First-principles data

DFT (PBEsol) run on Li2TaNbO4 [P-6m2], 1 + 1 superlattice finished: ΔHf = -2.51 eV per atom
DFT (PBEsol) run on MoNiCu2 [P4mm] finished: ΔHf = 0.05 eV per atom
MS-PBEl run on SnPtS4 [P3m1], 1:1 superlattice (remark: doubtful: it includes the strain energy of another functional's geometry) finished: ΔHf = -0.30 eV per atom
DFT (r2SCAN) run on Ti4CuInN2 [P-6m2] finished: ΔHf = -1.10 eV per atom
hybrid DFT (HSE06) run on Bi3PS2 [Immm] finished: ΔHf = 0.01 eV per atom
r2SCAN+D3(BJ)-ATM run on BaTiAs2O8 [C2/m] finished: ΔHf = -2.31 eV per atom
optB88-vdW run on BaPb2F6 [Immm] finished: ΔHf = -3.14 eV per atom
DFT (PBEsol) run on HfWSi [Fmmm] finished: ΔHf = -0.48 eV per atom
hybrid DFT (HSE06) run on tetragonal scheelite lutetium niobate (remark: doubtful: two programs disagree under PBEsol) finished: ΔHf = -3.31 eV per atom
hybrid DFT (HSE06) run on γ-MgH2 [Pbcn], started as Pbcn (remark: doubtful: it includes the strain energy of another functional's geometry) finished: ΔHf = -0.22 eV per atom [expt.: MgH2 (rutile type, P42/mnm): formation enthalpy = -74.5 kJ/mol (298 K)]
PET-OMat-S (machine-learned potential) run on NiAl4Si [P4/mmm] finished: ΔHf = -0.25 eV per atom
OFR2 run on MnFeCoSn [Pmmm] finished: ΔHf = 0.04 eV per atom
r2SCAN-L run on LaScCuSi2 [I-4m2] (remark: doubtful: it includes the strain energy of another functional's geometry) finished: ΔHf = -0.61 eV per atom
MACE-MPA-0+D3(BJ) (machine-learned potential) run on AlAsSiSe [P3m1] finished: ΔHf = -0.36 eV per atom
mBEEF run on Al5In3 [Amm2] finished: ΔHf = 0.16 eV per atom
PET-MAD-S 1.6 (machine-learned potential) run on Li2RaSiS4 [I-42m] finished: ΔHf = -1.54 eV per atom